Computed values

1. Lu<sub>2</sub>ScO<sub>3</sub> in Pmmn, spin-orbit: if heavy: the bands' velocities (r2SCAN, with PBEsol's spin-orbit correction) plasma energy ħω_p calculated with r2SCAN, including any SOC shift 2.31 eV
2. Li<sub>3</sub>BiTe in I4/mmm, spin-orbit: if heavy: the bands' velocities (r2SCAN, with PBEsol's spin-orbit correction) plasma energy ħω_p calculated with r2SCAN, including any SOC shift 3.83 eV
3. Pd<sub>2</sub>Au<sub>3</sub> in C2/m, spin-orbit: if heavy: the bands' velocities (r2SCAN, with PBEsol's spin-orbit correction) plasma energy ħω_p calculated with r2SCAN, including any SOC shift 5.49 eV
4. TlOs<sub>2</sub>O<sub>2</sub>Br<sub>4</sub> in Cmmm, spin-orbit: if heavy: the bands' velocities (r2SCAN, with PBEsol's spin-orbit correction) plasma energy ħω_p calculated with r2SCAN, including any SOC shift 3.41 eV
5. Lu<sub>2</sub>TlC in R-3m, spin-orbit: if heavy: the bands' velocities (r2SCAN, with PBEsol's spin-orbit correction) plasma energy ħω_p calculated with r2SCAN, including any SOC shift 2.95 eV
6. HfTi2AlB8 in P6/mmm, spin-orbit: if heavy: the bands' velocities (r2SCAN, with PBEsol's spin-orbit correction) plasma energy ħω_p calculated with r2SCAN, including any SOC shift 3.82 eV
7. TaGeSi in I4mm, spin-orbit: if heavy: the bands' velocities (r2SCAN, with PBEsol's spin-orbit correction) plasma energy ħω_p calculated with r2SCAN, including any SOC shift 5.75 eV
8. Hf<sub>5</sub>CuSb<sub>3</sub> in P6<sub>3</sub>/mcm, spin-orbit: if heavy: the bands' velocities (r2SCAN, with PBEsol's spin-orbit correction) plasma energy ħω_p calculated with r2SCAN, including any SOC shift 2.83 eV
9. Zr<sub>2</sub>ReCN in P4/nmm, spin-orbit: if heavy: the bands' velocities (r2SCAN, with PBEsol's spin-orbit correction) plasma energy ħω_p calculated with r2SCAN, including any SOC shift 4.43 eV
10. Ir<sub>4</sub>Zn<sub>3</sub>Al in Im-3m, spin-orbit: if heavy: the bands' velocities (r2SCAN, with PBEsol's spin-orbit correction) plasma energy ħω_p calculated with r2SCAN, including any SOC shift 6.45 eV
11. potarite (PdHg) in P4/mmm, spin-orbit: if heavy: the bands' velocities (r2SCAN, with PBEsol's spin-orbit correction) plasma energy ħω_p calculated with r2SCAN, including any SOC shift 6.55 eV
12. TaMoN in P4/nmm, spin-orbit: if heavy: the bands' velocities (r2SCAN, with PBEsol's spin-orbit correction) plasma energy ħω_p calculated with r2SCAN, including any SOC shift 5.39 eV
13. HfSiAs in P4/nmm, spin-orbit: if heavy: the bands' velocities (r2SCAN, with PBEsol's spin-orbit correction) plasma energy ħω_p calculated with r2SCAN, including any SOC shift 5.08 eV
14. HfTiAlN in P6<sub>3</sub>mc, spin-orbit: if heavy: the bands' velocities (r2SCAN, with PBEsol's spin-orbit correction) plasma energy ħω_p calculated with r2SCAN, including any SOC shift 3.92 eV
15. Sc<sub>3</sub>Pd<sub>2</sub>Au<sub>4</sub> in I4/mmm, spin-orbit: if heavy: the bands' velocities (r2SCAN, with PBEsol's spin-orbit correction) plasma energy ħω_p calculated with r2SCAN, including any SOC shift 4.07 eV
16. MgTa3B8 in P6/mmm, spin-orbit: if heavy: the bands' velocities (r2SCAN, with PBEsol's spin-orbit correction) plasma energy ħω_p calculated with r2SCAN, including any SOC shift 4.88 eV
17. Sc4SbS3 in P63/mmc: the bands' velocities (r2SCAN, with PBEsol's spin-orbit correction) plasma energy ħω_p calculated with r2SCAN, including any SOC shift 3.43 eV
18. ScTiTaMoC<sub>4</sub> in P6<sub>3</sub>mc, spin-orbit: if heavy: the bands' velocities (r2SCAN, with PBEsol's spin-orbit correction) plasma energy ħω_p calculated with r2SCAN, including any SOC shift 1.66 eV
19. Pt<sub>3</sub>TeSe<sub>3</sub> in R3m, spin-orbit: if heavy: the bands' velocities (r2SCAN, with PBEsol's spin-orbit correction) plasma energy ħω_p calculated with r2SCAN, including any SOC shift 3.44 eV
20. LaLuTe<sub>2</sub> in R-3m, spin-orbit: if heavy: the bands' velocities (r2SCAN, with PBEsol's spin-orbit correction) plasma energy ħω_p calculated with r2SCAN, including any SOC shift 4.44 eV
21. TaWMo<sub>2</sub> in Fm-3m, spin-orbit: if heavy: the bands' velocities (r2SCAN, with PBEsol's spin-orbit correction) plasma energy ħω_p calculated with r2SCAN, including any SOC shift 6.90 eV
22. Ta<sub>2</sub>VRe<sub>2</sub> in P4/mmm: the bands' velocities (r2SCAN, with PBEsol's spin-orbit correction) plasma energy ħω_p calculated with r2SCAN, including any SOC shift 4.43 eV